Ca3Ir2Ge2 (space group Pbcm) | DFT-r2SCAN | nearest-neighbour Ir–Ge distance 2.49 Å | nearest-neighbour Ca–Ir distance 2.94 Å | nearest-neighbour Ca–Ge distance 2.98 Å
CsRa2Co2F9 (space group R3m) | r²SCAN+U | nearest-neighbour Co–F distance 1.99 Å | nearest-neighbour Ra–F distance 2.80 Å | nearest-neighbour Cs–F distance 2.98 Å
NaPuW2O8 (space group I-4) | r²SCAN+U | nearest-neighbour W–O distance 1.79 Å | nearest-neighbour Pu–O distance 2.44 Å | nearest-neighbour Na–O distance 2.49 Å
YZr2 (space group Cmcm) | DFT-r2SCAN | dNN(Zr–Zr) 3.19 Å | nearest-neighbour Y–Zr distance 3.31 Å
TiRuOsGe (space group F-43m) | DFT-r2SCAN | nearest-neighbour Ru–Ge distance 2.63 Å | nearest-neighbour Ti–Os distance 2.63 Å | nearest-neighbour Ti–Ru distance 2.63 Å
KPbCuBr5 (space group C2/c) | r²SCAN+U+rVV10 | nearest-neighbour Cu–Br distance 2.39 Å | nearest-neighbour Pb–Br distance 2.91 Å | nearest-neighbour K–Br distance 3.19 Å
Mg2Ni2In3 (space group C2/m) | DFT-r2SCAN | nearest-neighbour Ni–In distance 2.54 Å | nearest-neighbour Mg–Ni distance 2.75 Å
PrEr3S6 (space group P21/m) | DFT-r2SCAN | nearest-neighbour Er–S distance 2.63 Å | nearest-neighbour Pr–S distance 2.92 Å
Sr2ZnSnS5 (space group Cmc21) | DFT-r2SCAN | nearest-neighbour Zn–S distance 2.25 Å | nearest-neighbour Sn–S distance 2.49 Å | nearest-neighbour Sr–S distance 2.93 Å
RbAu(SeO4)2 (space group P-1) | DFT-r2SCAN | nearest-neighbour Se–O distance 1.61 Å | nearest-neighbour Au–O distance 1.99 Å | nearest-neighbour Rb–O distance 2.96 Å
Cr2Pt9Ge (space group P4/mmm) | DFT-r2SCAN | nearest-neighbour Cr–Pt distance 2.73 Å | dNN(Pt–Pt) 2.75 Å | nearest-neighbour Pt–Ge distance 2.76 Å
NpPdBi (space group F-43m) | r²SCAN+rVV10 | nearest-neighbour Np–Pd distance 2.93 Å | nearest-neighbour Pd–Bi distance 2.93 Å
Mn4Pt15Sn (space group P4/mmm) | DFT-r2SCAN | nearest-neighbour Mn–Pt distance 2.76 Å | dNN(Pt–Pt) 2.76 Å | nearest-neighbour Pt–Sn distance 2.78 Å
CePrGeBr2 (space group P3m1) | r²SCAN+rVV10 | nearest-neighbour Ce–Ge distance 3.01 Å | nearest-neighbour Pr–Ge distance 3.02 Å | nearest-neighbour Ce–Br distance 3.05 Å | nearest-neighbour Pr–Br distance 3.07 Å
Sr2MgAu (space group R3m) | DFT-r2SCAN | nearest-neighbour Mg–Au distance 2.68 Å | nearest-neighbour Sr–Au distance 3.44 Å | nearest-neighbour Sr–Mg distance 3.45 Å
Zr2Rh2BiAs (space group Pm) | DFT-r2SCAN | nearest-neighbour Zr–Rh distance 2.57 Å | nearest-neighbour Rh–As distance 2.61 Å | nearest-neighbour Rh–Bi distance 2.71 Å